compound  theory  remark  reaction threshold energy from thermochemistry at 0 K [eV]
gas-phase dissociative electron attachment e⁻ + SiMe3(CF3) → SiMe2(CF3) + CH3⁻  B2GP-PLYP-D3(BJ)//ωB97X-D3(BJ)  not checked against measurements  3.97
gas-phase dissociative electron attachment e⁻ + InMeI → InMe + I⁻  r²SCAN-D4//ωB97X-D3(BJ)  not checked against measurements  -1.12
SiF₂Cl + F⁺ + 2e⁻ channel in the electron ionization of gas-phase SiF₃Cl  B2GP-PLYP-D3(BJ)//ωB97X-D3(BJ)  not checked against measurements  24.20
gas-phase dissociative electron attachment e⁻ + TiCl3(NEt2) → TiCl2(NEt2) + Cl⁻  PBE0-D3(BJ)//ωB97X-D3(BJ)  not checked against measurements  0.60
gas-phase negative ion formation via e⁻ + TaBr₂ → TaBr⁻ + Br  CCSD(T)//ωB97X-D3(BJ)  not checked against measurements; includes a large, rough spin-orbit shift; a ground state's spin is unsure  3.06
TaCl + Cl⁻ channel of DEA to gaseous TaCl₂  r²SCAN-D4//ωB97X-D3(BJ)  not checked against measurements; includes a large, rough spin-orbit shift; a ground state's spin is unsure  1.88
SF₅ + F⁻ channel of DEA to gaseous SF₆  ωB97M-V//ωB97X-D3(BJ)  not checked against measurements  1.03
the gas-phase dissociative ionization e⁻ + LaCl3(SMe2) → LaCl2(SMe2) + Cl⁺ + 2 e⁻  B2GP-PLYP-D3(BJ)//ωB97X-D3(BJ)  not checked against measurements  18.51
the gas-phase dissociative ionization e⁻ + AlH2(OEt) → AlH2 + OEt⁺ (rearranged) + 2 e⁻  B2GP-PLYP-D3(BJ)//ωB97X-D3(BJ)  not checked against measurements  11.25
gas-phase dissociative electron attachment e⁻ + AlMe2I → AlMeI + CH3⁻  PBE0-D3(BJ)//ωB97X-D3(BJ)  not checked against measurements  3.41
SBr + F⁺ + 2e⁻ channel in the electron ionization of gas-phase SFBr  r²SCAN-D4//ωB97X-D3(BJ)  not checked against measurements  20.94
GeH₂(OH) + H⁻ channel of DEA to gaseous GeH₃(OH)  ωB97M-V//ωB97X-D3(BJ)  not checked against measurements  2.71
I-atom loss on electron ionization of gaseous TaI₂ (products: TaI⁺ + I + 2 e⁻)  ωB97M-V//ωB97X-D3(BJ)  not checked against measurements; includes a large, rough spin-orbit shift; a ground state's spin is unsure  10.80
CI₃ + H⁻ channel of DEA to gaseous CHI₃  PBE0-D3(BJ)//ωB97X-D3(BJ)  not checked against measurements  3.11
the gas-phase ion-pair formation e⁻ + AlMe3(C2H4) → AlMe3⁻ + C2H4⁺ + e⁻  PBE0-D3(BJ)//ωB97X-D3(BJ)  not checked against measurements  10.54
SbOF + F⁻ channel of DEA to gaseous SbOF₂  B2GP-PLYP-D3(BJ)//ωB97X-D3(BJ)  not checked against measurements  -0.55